DFT results

Q: What does rSCAN give for MgScGaC₂ [P-4m2]?
A: The atomic volume is 14.5 Å^3/atom.

Q: What does PBE+SOC give for a slab model of the (11-20) surface of Bi (~9 Å thick, outermost Bi replaced by Sn)?
A: The work function is 3.96 eV.

Task: estimate the HSE result for the (110) CdTe surface (thickness t = 11.7 Å).
Answer: electron affinity (EA) 3.76 eV
Experiment gives CdTe (F-43m) an electron affinity of 4.28 eV (p-type).

Q: What does GGA-PBE give for CdHgSSe [P3m1]?
A: The min. optical phonon freq. at Γ (imag. as negative) is 26.68 cm⁻¹.

Task: estimate the GGA-PBE result for the (11-20) ZrSiC₂ surface [P6₃mc] (thickness t = 6.7 Å).
Answer: calculated min. direct gap 0.839 eV

Task: estimate the vdW-DF-cx result for a neutral arsenic vacancy in In₂AlP₂As [Imm2] (cell size N_atoms = 30) (remark: doubtful).
Answer: cell spin magnetic moment 0.333 μB and max. atomic spin moment ms 0.070 μB

Q: What does r2SCAN+rVV10 give for Sb₈Te₄SeS₇ [Pm] (remark: doubtful: it includes the strain energy of another functional's geometry)?
A: The formation energy is -0.24 eV per atom.

Task: estimate the HSE06@PBE result for InAlN₂ [P3m1].
Answer: calculated min. direct gap 1.943 eV
Experiment gives Al0.5In0.5N (alloy, wurtzite, P63mc) an optical gap of 2.56 eV (film, sputtered on sapphire, degenerate n-type 10^20-10^21 cm-3, Burstein-Moss shifted).